the reaction CH3CH(CH3)NH* → CH3CH(CH3)N* + H* on Al/Cu-terminated η2-CuAl(001) (axes b < c < a); RPBE//rev-vdW-DF2 (remark: not checked against measurements); reaction energy (each species adsorbed separately) 0.93 eV
OsAl (Pm-3m), vacancy-mediated migration of gold, substituting for Al, as a complex with a vacant Al site; PBEsol on r2SCAN geometries (remark: the same calculation in r2SCAN missed its lab check; a lower, disordered structure isn't counted; an upper bound); activation energy of diffusion at a fixed vacancy concentration 3.74 eV
amorphous GaZnO_x (Ga/Zn = 5/1), O atom (bonded to 3 Ga; 2.65 Å from the defect) at an O vacancy (charge 0; the missing O was bonded to 3 Ga; nearest metals Ga at 1.4 Å, Ga at 1.6 Å, Ga at 2.0 Å, Ga at 2.8 Å and Zn at 3.1 Å); r2SCAN (remark: such values missed their lab check; a learned potential made the glass); quadrupole coupling C_Q of ¹⁷O 5.68 MHz; field-gradient asymmetry η 0.25
rutile tin dioxide, gallium at the tin position, N↑ − N↓ equivalent to 1 μB at q = 0 and 0 μB at q = -1; HISS + one-dimensional multiphonon theory with HSE06 coupling (remark: near or past the s-wave limit, so it only shows fast capture; such values missed their lab check badly, and real capture can be far faster); direct multiphonon capture cross-section at 300 K (hole capture at charge -1) 2.5e-12 cm²